First-principles data

## (2×2) phase of fcc-site O on Ir(111) at 1/4 ML coverage, C atom (bonded to 3 H and C; one of 2 alike) of intact adsorbed acetone, coverage 0.98 per nm²
r2SCAN on r2SCAN+rVV10 geometries results
atoms-in-molecules (AIM) charge on C in the ground state: -0.03 e
net Bader charge of the core-ionized carbon atom, core-hole charge included: -1.15 e
Bader electrons gained by the adsorbate upon core-hole creation (overestimates the charge transfer): 0.46
initial-state C 1s CLS range over like atoms (max − min): 0.24 eV

## clean Cu(111) single-crystal surface, ordered monolayer of the thiol C11H22S (R-SH → RS* + ½ H2, R = undec-10-enyl), 4.55 molecules per nm², 1 per cell
BEEF-vdW on rev-vdW-DF2 geometries results
remark: this kind of calculation missed its lab check; without the metal adatoms that real thiolates bind; such changes were mostly too negative
ΔΦ: -0.61 eV

## an adatom of N on the S face on free-standing monolayer MoSSe (Janus 2H)
r2SCAN+rVV10 with spin–orbit coupling results
remark: the same atoms are lower as another defect; such values missed their lab check
transition level ε(0/+) measured from the VBM: 0.45 eV
transition level ε(0/+) measured down from the CBM: 1.15 eV
ε(+1/0) vs. vacuum: -5.37 eV
transition level ε(−/0) measured from the VBM: 1.28 eV
transition level ε(−/0) measured down from the CBM: 0.32 eV
ε(0/-1) vs. vacuum: -4.54 eV

## one aluminum atom on an unsupported 1H-WSe2 monolayer with two neighbouring columns of selenium removed, at the transition state for passing through
r2SCAN+rVV10 results
out-of-plane distance from the centre plane of the sheet: 0.96 Å
Bader partial charge of aluminum: 1.49 e
Hirshfeld atomic spin moment, Al: 0.05 Bohr magnetons
N↑ − N↓: 1 Bohr magnetons
shortest Al-W distance: 2.47 Å
shortest Al-Se distance: 2.49 Å

## the gas-phase reaction Ag(dmp) → Ag + dmp, dmp: 3-dimethylaminopropyl
a collision-limit estimate on r2SCAN-D4//PBE0-D3(BJ) results
remark: not checked against measurements
log10 of an upper bound on the high-pressure rate constant in s⁻¹ at 200 °C: -1.4
log10 of an upper bound on the high-pressure rate constant in s⁻¹ at 300 °C: 1.9
log10 of an upper bound on the high-pressure rate constant in s⁻¹ at 400 °C: 4.2

## model native oxide of W: a-WO3, 4.1 OH nm⁻², reaction O-H* + MoO2Cl2 → O-MoO2Cl* + HCl at a full inhibitor layer of bis(dimethylamino)dimethylsilane (bound by SiMe2(NMe2)2 + 2 H* → SiC4H13N* + C2H7N; 2.0 per nm²), less one molecule per cell,, 1.46 nm² cell, gas at 10 Pa
transition-state theory on rev-vdW-DF2//r2SCAN+rVV10 results
remark: not checked against measurements; one patch of a glass that a learned potential made; with estimated vibrations
kB T² d ln k_des/dT for the gaseous product at 400 °C: 0.46 eV
log10(k_des/s⁻¹) of the gaseous product at 400 °C: 12.3

## the gas-phase insertion AlH(CH3)2 + SiF2 → AlH(SiF2CH3)(CH3)
r2SCAN-D4//ωB97X-D3(BJ) results
ΔH_rxn at 298 K: -147.2 kJ mol⁻¹

## beta-Si3N4, hydrogen interstitial defect next to substitutional titanium on the silicon site, charge +1, C1 symmetry, local vibrational mode: the 4th highest of 4, mostly of atoms other than the defect's H, in a phonon gap
r2SCAN results
remark: its lab check passed, but had no case like this
mode frequency (harmonic): 817 cm⁻¹

## tetragonal PbTiO3, substitutional arsenic on the oxygen site, on the 1b site with 1 Ti neighbours at a mean 1.76 Å
r2SCAN with HSE06 band edges results
remark: a further charge may be stable; this method missed its lab check
most positive stable charge: 5 e
lowest stable net charge: -1 e

## Co(0001) with Ag in a quarter of its top layer
RPBE results
remark: the added element's arrangement is assumed
d-band center position of Ag in the first atomic layer, with EF as zero: -4.03 eV

## wurtzite GaN (P63mc), fluorine interstitial defect next to substitutional aluminum on the gallium site, charge +1, Cs symmetry, local vibrational mode: the 3rd highest of 7, mainly a stretch of N-F
HSE06 at r2SCAN's lattice results
remark: may lie within the host's longitudinal optical band
mode frequency (harmonic): 847 cm⁻¹

## monoclinic P21/c HfO2 with 12.5% cation-site In doping and 3.12% of O sites vacant for charge compensation, stress-free, one quasi-random Hf28In4O62 cell
PBEsol results
orientationally averaged static dielectric constant, clamped cell: 17.6
minimum principal value of the static relative permittivity tensor at fixed strain: 15.1
intermediate principal static dielectric constant (strain-clamped): 17.9
maximum principal value of the clamped static dielectric tensor (constant strain): 19.8

## CH3CCN(CH3)CH3 adsorbed on the Al/Ni-terminated NiAl(110) surface
rev-vdW-DF2 results
smallest bond length between C of the adsorbate and Al of the surface: 2.01 Å
smallest bond length between C of the adsorbate and Ni of the surface: 1.99 Å
smallest bond length between N of the adsorbate and Al of the surface: 2.09 Å
longest carbon-carbon bond length in the adsorbate: 1.51 Å
length of the longest C-N bond within the adsorbed species: 1.50 Å

## the aqueous equilibrium [CeF3(H2O)5]⁺ + F⁻ ⇌ [CeF4(H2O)4] + H2O
ωB97M-V/C-PCM//B3LYP-D4 with no outer waters results
remark: the same calculation in ωB97M-V/SMD missed its lab check
log10 of the complex formation constant at 25 °C: 22.8

## Mg-doped polar orthorhombic ZrO2 (Pca2₁) with Mg on 3.12% of cation sites and charge-compensating vacancies on 1.56% of O sites, (001) film at +2% biaxial strain, one quasi-random Zr31MgO63 cell, single domain, axis 1 the long one and 3 along the polarization as counted from fluorite
r2SCAN results
remark: not checked against measurements
stress-form piezoelectric constant (e33): -1.95 C m⁻²
stress-form piezoelectric constant (e31): -3.21 C m⁻²
stress-form piezoelectric constant (e32): -2.17 C m⁻²
stress-form piezoelectric constant (e15): -0.58 C m⁻²
stress-form piezoelectric constant (e24): 0.52 C m⁻²

## interstitial H in amorphous In-Zn-O with an In/Zn atomic ratio of 1/1, charge -1, with H bonded to In at 1.84 Å, Zn at 1.93 Å, and 2.42 Å from the nearest O
r2SCAN results
remark: a learned potential made the glass; this method's wavenumbers just missed their lab check
highest harmonic vibrational frequency of H: 1460 cm⁻¹
Bader net charge on hydrogen: -0.44 e

## gas-phase dissociation InMe2(CH2tBu)⁻ → InMe2 + CH2tBu⁻
ωB97M-V//ωB97X-D3(BJ) results
remark: not checked against measurements
energy change on dissociation at 0 K: 2.81 eV

## reaction of NH2OH, via its O atom, with the SiO2 cluster model Si(OSiH3)F2-OSiH3 that breaks the Si–O bond in aqueous solution, 3 further explicit waters, etchant at 1 mol/L, associative path
LC-ωPBE-D3(BJ)/SMD//B3LYP-D4 results
remark: this method missed its lab check; the change with temperature is unreliable
log10(k_Eyring/s⁻¹) per bond at 80 °C with 1 mol/L etchant: 4.3

## reaction SrI2(g) + e⁻ → SrI⁺(g) + I(g) + 2e⁻
ωB97M-V//ωB97X-D3(BJ) results
remark: not checked against measurements
0 K thermochemical threshold energy: 9.22 eV

## non-crystalline In–Ga–Zn oxide with [In]:[Ga]:[Zn] = 1:1:2, O atom (bonded to 2 In, 1 Ga and 1 Zn at 2.03 to 2.19 Å), defect-free, quenched sample 3
r2SCAN results
remark: such values missed their lab check; a learned potential made the glass
¹⁷O quadrupole coupling C_Q (eQV_zz/h): 3.26 MHz
EFG asymmetry parameter η: 0.50

## amorphous In-Ga-Zn oxide (In:Ga:Zn = 2:1:2), In atom (bonded to 6 O; 3.74 Å from the defect) at an O vacancy (charge +2; the missing O was bonded to 3 In and 1 Zn; nearest metals In at 2.1 Å, Zn at 2.1 Å, In at 2.3 Å, In at 2.7 Å and In at 3.3 Å)
HSE06 on r2SCAN geometries results
remark: such values missed their lab check, which had only other elements; a learned potential made the glass
¹¹⁵In NMR quadrupolar coupling parameter C_Q: 190 MHz

## Ce-substituted HfO2 with the tetragonal P42/nmc structure and an Ce cation fraction of 3.12%, stress-free, one quasi-random Hf31CeO64 cell
r2SCAN+rVV10 results
mass density: 10.475 g/cm^3
effective polar phonon frequency: 148 cm⁻¹

## dissociation of gaseous ScCl3(AsH3)⁺ into ScCl2(AsH3) and Cl⁺
ωB97M-V//ωB97X-D3(BJ) results
remark: not checked against measurements
energy change on dissociation at 0 K: 8.25 eV

## amorphous In-Ga oxide (In:Ga = 1:1), In atom (bonded to 6 O; 3.42 Å from the defect) at interstitial H (charge -1; as a hydroxyl; nearest metals Ga at 2.5 Å, In at 2.6 Å, Ga at 2.8 Å, In at 3.2 Å and In at 3.3 Å)
r2SCAN results
remark: such values missed their lab check, which had only other elements; a learned potential made the glass; metals trap two of the electrons, and in HSE06 such forms are almost never as stable as charge +1
¹¹⁵In NMR quadrupolar coupling parameter C_Q: 255 MHz
EFG asymmetry parameter η: 0.40

## am-InGaZnO4, O atom (bonded to 1 In and 3 Zn; 3.81 Å from the defect) at an O vacancy (charge +2; the missing O was bonded to 1 Ga and 2 Zn; nearest metals Zn at 1.9 Å, Ga at 2.1 Å, Zn at 2.6 Å, Zn at 2.8 Å and Zn at 3.3 Å)
HSE06 on r2SCAN geometries results
remark: such values missed their lab check; a learned potential made the glass
¹⁷O quadrupole coupling C_Q (eQV_zz/h): 3.74 MHz

## aqueous conversion of [VO(C2O4)(OH)(H2O)2] (distorted octahedral, singlet, ligand bound by 2 carboxyl O) to [VO(C2O4)(OH)(H2O)] (trigonal bipyramidal, singlet, ligand bound by 2 carboxyl O), balanced by liquid water; ligand, in any protonation state: oxalate
LC-ωPBE-D3(BJ)/SMD//B3LYP-D4 with no outer waters results
remark: not checked against measurements
standard free energy change ΔG° at 25 °C: -3.8 kJ mol⁻¹

## SiC (F-43m), Sn on Si's site at the intrinsic stacking fault on (111), charge 0
HSE06 on r2SCAN geometries (VASP) results
remark: not checked against measurements
segregation energy at the site closest to the fault plane (negative = bound): -0.044 eV

## monoclinic ZrO2 (P21/c), interstitial C, charge -1, spin 1/2, about C1 symmetry, nucleus: Zr with 7 O at 2.05 to 2.34 Å and 1 C at 2.47 Å, 2.47 Å from the atom with the most spin
DD-PBE0 on HSE06 geometries results
remark: this charge is never the stable one; the isotropic part is numerically unsure by about 3 MHz; the isotropic part lacks core polarization
a_iso(⁹¹Zr): 8.40 MHz

## gaseous PO(OH), name: hydroxooxophosphorus
PBE0-D3(BJ)//ωB97X-D3(BJ) results
remark: not checked against measurements
ionisation energy (vertical): 11.08 eV
adiabatic IE: 10.80 eV
adiabatic electron affinity: 0.44 eV
anion vertical electron detachment energy (VEDE): 0.72 eV

## the reaction Al(CH3CH(CH2)CH3)3F* → Al(CH3CH(CH2)CH3)2F* + CH3CH(CH2)CH3* on Al-terminated RuAl(100)
harmonic transition-state theory on optB88-vdW//rev-vdW-DF2 results
remark: the same calculation in rev-vdW-DF2 missed its lab check on barriers; only an estimate, as no saddle converged
log10 k_fwd (s⁻¹) at 200 °C: 2.1
log10 k_fwd (s⁻¹) at 300 °C: 4.0
log10 k_fwd (s⁻¹) at 400 °C: 5.3
log10 of the site-normalized backward rate constant in s⁻¹ at unit coverages, 300 °C: 2.4

## bare α-Al2O3(0001), reaction H2S → SH* + H* (dissociative adsorption), 1.37 nm² cell
HSE06-D3(BJ)//r2SCAN+rVV10 results
remark: r2SCAN+rVV10 missed its lab check on barriers
activation energy from the adsorbed state: 0.05 eV
transition state energy with respect to the isolated reactants: -1.03 eV
reverse activation energy: 0.55 eV

## a-Al2O3 on a-InGaZn4O7, In atom (bonded to 6 O at 2.15 to 2.49 Å; 3.1 Å from the defect's centre; 0.7 Å into the amorphous InGaZn4O7 from the interface) at an O vacancy with added 2 F (charge 0; 0.9 Å into the amorphous Al2O3 from the interface) in a stack
HSE06 ΔSCF results
remark: atoms' shifts narrowly missed their lab check; one small model of the interface
EB − ⟨EB⟩ for In 3d (average taken inside the amorphous InGaZn4O7 without the defect): 0.65 eV